DFT results

(2×1) phase of H on Si(100) with all dimers doubly occupied (one H per dimer atom), ordered monolayer of the alkyne C12H5F17 (Si-H* + R-C≡CH → Si-CH=CHR*, R = 1H,1H,2H,2H-perfluorodecyl) | rev-vdW-DF2 (remark: this kind of calculation missed its lab check) | surface density that minimises the energy per molecule, of the two values 2.26 and 3.38 2.26 molecules/nm²
BaAg2 in P6/mmm, r2SCAN structure | LAK | areal ballistic conductance for transport normal to the (0001) plane 0.233 ×10¹⁵ S/m² | areal ballistic conductance for transport normal to the (10-10) plane 0.341 ×10¹⁵ S/m² | areal ballistic conductance for transport normal to the (11-20) plane 0.343 ×10¹⁵ S/m² | areal ballistic conductance for transport normal to the (10-11) plane 0.323 ×10¹⁵ S/m²
hydroxylated (-111) surface of monoclinic ZrO₂ with 4.5 bridging OH groups per nm², surface O atom (bonded to H and Zr; accepting an H bond from O; 0.4 Å above the adsorbate-free surface's top heavy atom) beside intact adsorbed SiMe3(NMe2), adsorption density 0.75 nm⁻² | HSE06 ΔSCF on r2SCAN+rVV10 geometries (remark: its lab check passed, but had no case like this; a bond of the surface opens) | binding energy E_b of the oxygen 1s level with respect to the vacuum level of the surface without adsorbates (calibrated to one measured line) 535.30 eV | binding energy offset of the oxygen 1s photoemission peak from the substrate's own peak 0.67 eV
cubic yttria, P_Y center, 24d Wyckoff site with 6 oxygen neighbors, average site–O distance 2.28 Å | DD-RSH-CAM | nearest-neighbour P–O distance, charge state +2 1.54 Å | displacement of P from the lattice site in charge state +2 0.44 Å | nearest-neighbour P–O distance, charge state 0 1.63 Å | displacement of P from the lattice site in charge state 0 0.52 Å
β-silicon nitride, P_Si center, charge 0, spin 1/2, about C1 symmetry, nucleus: Si with 4 N at 1.73 to 1.79 Å, 2.59 Å from the atom with the most spin | PBEsol on HSE06 geometries (remark: this charge is never the stable one) | N↑ − N↓ in the atom's Voronoi cell 0.111 electrons
H2O adsorbed on W(110) | r2SCAN+rVV10//rev-vdW-DF2 (remark: the same calculation in rev-vdW-DF2 missed its lab check) | binding energy to the surface (negative if bound) -0.86 eV
a bilayer of WSSe (S-W-Se from the bottom) on MoSSe (S-Mo-Se from the bottom) sliding from AbA BaB to AbA CbC stacking, sites lettered from the bottom, anions in capitals, strained to a common lattice | DFT (LDA) (remark: not checked against measurements) | unit cell length a 3.186 Å | change in the electrostatic potential rise from the vacuum below to the vacuum above -20.5 mV | switchable P_2D (half the absolute change in vertical dipole per area) 0.091 pC/m | energy barrier for sliding out of AbA BaB stacking 33.84 meV per unit cell | sliding energy barrier per unit area from AbA BaB stacking 3.849 meV Å⁻² | interlayer sliding barrier starting from AbA CbC stacking 2.72 meV per unit cell
amorphous TiSi₂O₆ network, reaction Ti-O + H2O → Ti-OH + H-O of one molecule with one Ti-O bond, breaking one 1.75 Å bond, chosen for its low saddle-point energy, between an attacked Ti with 4 O ligands and a leaving O linking 2 Ti at an angle of 99° | transition-state theory on r2SCAN+rVV10 (remark: not checked against measurements; a learned potential made the glass; other bonds change too; the attacked bond doesn't fully break; no tunnelling or back reaction) | base-10 logarithm of the ZPE-inclusive rate prefactor in s⁻¹ at 25 °C 14.4 | base-10 logarithm of the ZPE-inclusive rate prefactor in s⁻¹ at 400 °C 13.5 | base-10 logarithm of the ZPE-inclusive rate prefactor in s⁻¹ at 900 °C 13.2
4H-silicon carbide, F_C center, at a cubic (k) C lattice site, total spin moment 1 μB in the +2 charge state and 0 μB in the +1 charge state | hybrid DFT (HSE06) (remark: one charge is never the lowest (negative U); such barriers missed their lab check, and real ones can be far lower) | height of the crossing point above the initial-state minimum in the configuration coordinate diagram, hole capture at q = +1 0.00 eV | hole capture barrier from Marcus theory (initial charge state +1) 0.00 eV
V_O at the 180° (100) domain wall in orthorhombic Pca2_1 HfO₂, wall without tetragonal-mode reversal or polar-layer shift, one q = +2 defect per 51 Å² of wall, located at (0.25, 0.75, 0.25) in the non-polar parent cell, 3-fold O site | r2SCAN on r2SCAN+rVV10 geometries (remark: not checked against measurements; the defect changes its form as the wall passes; a layer can be half reversed, so the wall's places are only nominal; the wall slides freely from some places; the fixed cell favours places midway through a step; the wall is held partway through a step, so it depends on the defects' spacing; uncorrected for its images' field, which can attract the wall) | binding energy of the defect to the domain wall, positive for attraction 0.584 eV
conversion of Si(NH₂)₃(NHCH₃) and HF to CH₃(NH₂) and SiF(NH₂)₃ in an aqueous medium, 1 molar in pure water, molecules treated as undissociated, explicit solvent omitted | ωB97M-V/C-PCM//B3LYP-D4 (remark: checked against only a few measurements) | G(products) − G(reactants) at 25 °C -98.2 kJ mol⁻¹
isolated neutral Ne–Se atom pair, most stable electronic state found, E = 0 for the dissociated atoms | scalar-relativistic Hartree-Fock (remark: not checked against measurements) | pair potential V(r) at r = 0.45 Å 941.6 eV | pair potential V(r) at r = 0.5 Å 698.2 eV | pair potential V(r) at r = 0.6 Å 411.8 eV | pair potential V(r) at r = 0.7 Å 247.0 eV | pair potential V(r) at r = 0.8 Å 145.8 eV | pair potential V(r) at r = 0.9 Å 86.75 eV